Computed values

* Si2Cl6 adsorbed on fluorinated rutile TiO2(110) with 5.2 terminal and 5.2 bridging F per nm², associative (non-dissociative) adsorption at 0.87 nm⁻²: r2SCAN+rVV10 (remark: the surface is metastable, as it has a lower form; at best metastable, as a reacted form is lower in r2SCAN+rVV10) shortest nonbonded distance from Si of the adsorbed species to F of the substrate surface 3.23 Å, maximum change in Si–Si bond length upon adsorption 0.037 Å, largest Si-Cl bond length change upon adsorption 0.003 Å